Computed values

compound, system, theory, mean separation of the defect's aluminum atom from 4 neighbouring oxygen atoms [angstrom], net spin magnetic moment [Bohr magnetons]
hexagonal La2O3, "pair made of a substitutional Al impurity at the La site and a substitutional Hf impurity at the La site, +1 charge state, slightly distorted from Cs to C1 symmetry", r2SCAN, 1.804, 0